| formula | space group | system | functional | remark | result |
|---|---|---|---|---|---|
| NbNiCuAl (1 1 0) | F-43m | 10.6 Å slab | r2SCAN | - | near-Fermi-level density of states (DOS, window half-width ≈ 0.2 eV) 0.454 states/eV per atom |
| Zr2Ge (0 0 1) | P4/nmm | 7.7 Å slab | PBEsol | - | near-Fermi-level density of states (DOS, window half-width ≈ 0.2 eV) 1.433 states/eV per atom |
| Ba3Au | - | (11-20) film, about 14 Å thick, with Ag for the outermost Au | PBEsol | - | near-Fermi-level density of states (DOS, window half-width ≈ 0.2 eV) 1.279 states/eV per atom |
| YZnSn2 | - | (100)-oriented slab, around 9 angstroms thick, outermost tin swapped out for silicon | r2SCAN | - | near-Fermi-level density of states (DOS, window half-width ≈ 0.2 eV) 0.389 states/eV per atom |
| Ca3IrIn3Ge2 (10-10) | P-62m | 19.0 Å slab | SCAN+rVV10 | - | near-Fermi-level density of states (DOS, window half-width ≈ 0.2 eV) 0.579 states/eV per atom |
| BaPtGa3 (1 0 0) | I4mm | 8.9 Å slab | r2SCAN | doubtful | near-Fermi-level density of states (DOS, window half-width ≈ 0.2 eV) 0.489 states/eV per atom |
| Ti5Ru4Al (1 1 0) | P4/mmm | 8.7 Å slab | r2SCAN | - | near-Fermi-level density of states (DOS, window half-width ≈ 0.2 eV) 0.704 states/eV per atom |
| AuCu2Zn | - | (110)-oriented slab, thickness ≈ 9 Å, indexed as {101} in the underlying tetragonal cell, Hg substituted for the outermost Au | HSE06 | doubtful | near-Fermi-level density of states (DOS, window half-width ≈ 0.2 eV) 0.233 states/eV per atom |
| CoPd3 (1 1 0) | P4/mmm | 5.7 Å slab | HSE12s | - | near-Fermi-level density of states (DOS, window half-width ≈ 0.2 eV) 0.233 states/eV per atom; spin polarization near the Fermi level -18.64 %; largest single-site spin moment (m_max) 2.674 Bohr magnetons |
| SrRuRhSi2 | I-4m2 | - | MGGAC | - | near-Fermi-level density of states (DOS, window half-width ≈ 0.2 eV) 0.416 states/eV per atom |
| Ti4RuFe3 | P4/mmm | - | r²SCAN+rVV10 | - | near-Fermi-level density of states (DOS, window half-width ≈ 0.2 eV) 0.221 states/eV per atom |
| Zr3Ti2Ag | P4/mmm | (110) surface, 10.8 Å film | r²SCAN+SOC | - | near-Fermi-level density of states (DOS, window half-width ≈ 0.2 eV) 1.320 states/eV per atom |